With r²SCAN, we obtain for B substituting for C at an a-type threading edge dislocation (TED) in SiC [No. 186] (4H polytype, Burgers vector 1/3⟨11-20⟩, line along [0001], glide plane (1-100), lowest core structure found, one defect per 10.1 Å of line) (remark: not checked against measurements) a charge transition level ε(+1/0) at the dislocation core, relative to the bulk VBM of 0.95 eV and a 0/-1 charge-state transition energy in the bulk crystal, away from the dislocation, referenced to the bulk valence band edge of 0.35 eV.
Calculations on substitutional C on the As site at the Ga core of the Lomer edge dislocation in GaAs [No. 216] (Burgers vector 1/2⟨110⟩, line along ⟨110⟩, glide plane (001), core structure: 5/7 ring, one defect per 16.0 Å of line) with HSE06 on r2SCAN geometries (remark: not checked against measurements; includes the potential of a charged line, which depends on the cell; the crystal between the cell's cores is strongly sheared) yield a charge transition level ε(+1/-1) at the dislocation core, relative to the bulk VBM of 0.57 eV.
Calculations on C interstitial at the Lomer dislocation in Si [No. 227] (Burgers vector 1/2⟨110⟩, line along ⟨110⟩, glide plane (001), core structure: 5/7 ring, one defect per 15.4 Å of line) with r²SCAN (remark: not checked against measurements; the crystal between the cell's cores is strongly sheared) yield a +1/0 charge-state transition energy in the bulk crystal, away from the dislocation, referenced to the bulk valence band edge of 0.12 eV and a 0/-1 charge-state transition energy in the bulk crystal, away from the dislocation, referenced to the bulk valence band edge of 0.69 eV.
With r²SCAN, we obtain for Mg substituting for Ga at an a-type threading edge dislocation (TED) in GaN [No. 186] (Burgers vector 1/3⟨11-20⟩, line along [0001], glide plane (1-100), core structure: 5/7 ring, one defect per 10.4 Å of line) (remark: not checked against measurements) a charge transition level ε(0/-1) at the dislocation core, relative to the bulk VBM of 1.29 eV and a 0/-1 charge-state transition energy in the bulk crystal, away from the dislocation, referenced to the bulk valence band edge of 0.07 eV.